Compound & Space group & Functional & Result \\
\hline
La$_2$CuTiO$_6$ & P2$_1$/m & DFT-r2SCAN & density 6.48 g/cm³; energy above competing phases 17 meV/atom; cohesive energy 6.43 eV/atom \\
LiGdS$_2$ & R$\bar{3}$m & DFT-r2SCAN & density 4.53 g/cm³; energy above competing phases -32 meV/atom; cohesive energy 4.95 eV/atom \\
Na$_3$RhF$_6$ & P2$_1$/c & DFT-r2SCAN & density 3.80 g/cm³; energy above competing phases -55 meV/atom; cohesive energy 3.98 eV/atom \\
VTcF6 & P312 & r2SCAN+U & density 3.71 g/cm³ \\